First-principles data

MgZnTe2 (P-4m2) was studied in strained cells' levels (r2SCAN, without spin-orbit coupling), where its holes' deformation potential equals 2.3 eV.
Sc2TiO5 (Cmc21) was studied in strained cells' levels (r2SCAN, without spin-orbit coupling), where its holes' deformation potential equals 2.2 eV.
Rb₅AgI₄ (I4/mmm, tetragonal) was studied in strained cells' levels (r2SCAN, without spin-orbit coupling), where its holes' deformation potential equals 1.0 eV.
Within strained cells' levels (r2SCAN, without spin-orbit coupling), Y₂O₂(O₂) (C2/m, monoclinic) is found to have a holes' deformation potential of 2.0 eV.